Simulation summary

Sc substituting for Hf in HfRuGa5 (P4/mmm) (1 in 4) was studied in r²SCAN, where its substitution energy E_sub equals -0.75 eV.
Within MACE-MPA-0 (machine-learned potential), Ga substituting for Si in beta-Sr2SiO4 (P21/c) (1 in 4) is found to have a substitution energy E_sub of 5.11 eV.
Sb substituting for Mg in Rb3MgH5 (I4/mcm) (1 in 4) was studied in WC (remark: doubtful: it includes the strain energy of another functional's geometry), where its substitution energy E_sub equals 2.52 eV.
Within GGA-PBEsol, the Rb_Cs defect (5-fold site) in Cs3MnO3 (P1) (1 in 12) (remark: doubtful: it includes the strain energy of another functional's geometry) is found to have a substitution energy E_sub of 0.02 eV.
Within MACE-MPA-0 (machine-learned potential), the As_Se defect (site 4 of 4) in NbMoS2Se2 (Pm) (1 in 8) (remark: doubtful: it includes the strain energy of another functional's geometry) is found to have a substitution energy E_sub of 1.34 eV.
Li substituting for Ir in A15 V3Ir (Pm-3n) (1 in 8) was studied in HSE, where its substitution energy E_sub equals 4.73 eV.
The Pd_Ni defect (12-fold site) in Ti5Ni7 (P-3m1) (1 in 21) was studied in HSE (remark: doubtful: it includes the strain energy of another functional's geometry), where its substitution energy E_sub equals -0.24 eV.
Within HSE, the Ge_Si defect (3-fold site) in CeCoSi2 (Cmcm) (1 in 16) (remark: doubtful: it includes the strain energy of another functional's geometry) is found to have a substitution energy E_sub of 0.15 eV.
Within GGA-PBEsol, Sb substituting for Pt in Tl2PtCl4Br2 (I4/mmm) (1 in 4) is found to have a substitution energy E_sub of -0.69 eV.
Within MACE-MPA-0 (machine-learned potential), the Te_Sb defect in BaMg2Sb2 (C2/c) (1 in 16) is found to have a substitution energy E_sub of -0.81 eV.
Within GGA-PBEsol, Ru substituting for In in zinc-blende InSb (F-43m) (1 in 16) (remark: doubtful) is found to have a substitution energy E_sub of 2.05 eV.
The Au_Sn defect in A15 niobium-three-tin (Pm-3n) (1 in 8) was studied in optB88-vdW (remark: doubtful: it includes the strain energy of another functional's geometry), where its substitution energy E_sub equals -0.10 eV.
Within r²SCAN, the Hg_Ga defect in Hf2GaAs3 (P-4m2) (1 in 8) is found to have a substitution energy E_sub of 1.10 eV.
A vanadium substitutional on niobium (site 1 of 2) in monoclinic Nb6C5 (C2/m) (1 in 18) was studied in GGA-PBEsol, where its substitution energy E_sub equals 0.51 eV.
The Na_Zr defect in ZrIr5P (P4/mmm) (1 in 4) was studied in SG4 (remark: doubtful: it includes the strain energy of another functional's geometry), where its substitution energy E_sub equals 6.24 eV.
The Ga_Cd defect in lithium cadmium borate (P-6) (1 in 6) was studied in r²SCAN, where its substitution energy E_sub equals 0.68 eV.